Calculated properties

1. Ba2AsI (R-3m, no. 166): r²SCAN+rVV10 in-plane (ab) hole effective mass 3.1 m_0, mh* (∥ c) 8.1 m_0
2. LiNaBrCl (P63mc, no. 186): r²SCAN+rVV10 in-plane (ab) hole effective mass 3.1 m_0, mh* (∥ c) 5.4 m_0
3. TiK4O4 (P-1, no. 2): DFT (r2SCAN) hole effective mass at 14° from the b axis 7.7 m_0, hole effective mass at 15° from the a* axis 12 m_0, hole effective mass at 15° from the c axis 24 m_0
4. Sr3As2O8 (P21/c, no. 14): DFT (r2SCAN) hole eff. mass (5° from ab-plane normal) 23 m_0, hole effective mass along the b axis 24 m_0, hole effective mass at 5 degrees from the crystallographic a direction 42 m_0
5. UAc2As2N2 (C2/m, no. 12): DFT (r2SCAN) hole effective mass at 8° from the c axis 0.78 m_0, hole effective mass along the b axis 4.6 m_0, hole effective mass at 8° from the a* axis 5.0 m_0
6. GePTe (Pnna): r²SCAN+rVV10 hole effective mass along the a axis 0.99 m_0, hole effective mass along the b axis 1.5 m_0, mh* (∥ c) 2.2 m_0
7. NpO2F2 (R-3m, no. 166): r²SCAN+rVV10 in-plane (ab) hole effective mass 49 m_0
8. BeCdTe2 (Pmn21, no. 31): r²SCAN+rVV10 hole effective mass along the a axis 0.20 m_0, mh* (∥ c) 0.94 m_0, hole effective mass along the b axis 44 m_0